Simulation summary

## iridium lithium zinc germanide (Ir8Li3ZnGe4) (#139), in the Co8Li3ZnGe4 lattice
DFT-PBEsol results
bulk modulus: 449 GPa